DFT results

- alpha-cristobalite SiO₂ (101) surface carrying 4.9 × 10¹⁴ single silanols/cm², band of the O-H stretch of hydrogen-bonded OH bonded to Si (the 4th highest in wavenumber of 4 such; one mode per cell) at the reacting site before the step Si-O-H* + HfCl4 → Si-O-HfCl3* + HCl (earlier: SiCl4 binds at O-H and loses Cl as HCl, then H2O replaces the grafted group's Cl with OH, releasing HCl (three times)), 1.6 nm² supercell: rev-vdW-DF2 (remark: not checked against measurements) surface-normal component of the infrared intensity per cell 7.3 km/mol